{"compound": "Ag4TeSe3S4", "space_group": "P1", "method": "r²SCAN", "net spin moment [μ_B/atom]": 0.00}
{"compound": "PbIn2Te4", "space_group": "R-3m, No. 166", "method": "r2SCAN+rVV10", "calculated E_gap [eV]": 0.00}
{"compound": "NaAgO2", "space_group": "Pnma, No. 62", "method": "r²SCAN", "volume [Å³ per atom]": 12.8}
{"compound": "NaRa3", "space_group": "P6_3/mmc, No. 194", "method": "r²SCAN", "volume [Å³ per atom]": 66.5}